Computed values

- In2Al5As5Sb2 in R3m: PET-OMAD-S (machine-learned potential) mean atomic volume 26 Å^3/atom
- WReSe$_2$Te$_2$ in #156: vdW-DF2 (remark: doubtful: it includes the strain energy of another functional's geometry) formation enthalpy 0.1 eV atom⁻¹
- ZrHf$_2$S$_6$, atomically thin sheet: r2SCAN+rVV10 ionization potential 6.7 eV
- FeTaO$_4$ in #35: r²SCAN (remark: not the ground state) total magnetic moment per atom 0.8 μB per atom
- YGaO$_3$ in #167: LDA computed E$_g$^dir 3.619 eV
- FeS in #129: r2SCAN+rVV10 D(E) averaged from about 0.2 eV below to about 0.2 eV above E$_F$ 0.485 states/eV per atom, ⟨v$_F$⟩ 3.364 10⁵ m/s
- cubic perovskite BaZrO$_3$, starting from the Amm2 structure: r²SCAN (remark: doubtful: it includes the strain energy of another functional's geometry) relative energy E$_{rel}$ (reference: Pm-3m structure) -0.22 meV/atom
- AlGd2O6Ti in No. 123: SevenNet-l3i5 (machine-learned potential) lowest zone-center optical phonon frequency (negative if imaginary) -224.0 cm⁻¹